| compound | system | theory | remark | quadrupolar coupling C_Q(²H) [MHz] | EFG asymmetry parameter η |
|---|---|---|---|---|---|
| amorphous InGaZnO4 | H atom (neighbours Zn at 1.72 Å (which has 3 O), In at 1.91 Å (4 O); nearest O at 2.50 and 2.55 Å) at an O vacancy holding two H (charge 0; as two H on metals; the missing O was bonded to 3 In and 1 Zn; nearest metals In at 1.8 Å, Zn at 2.0 Å, In at 2.2 Å, In at 2.6 Å and Ga at 3.5 Å) | r2SCAN | such values missed their lab check, which had only other elements; a learned potential made the glass; includes a lasting rearrangement of the glass; the sign means little, as η is near 1 | -0.036 | 0.95 |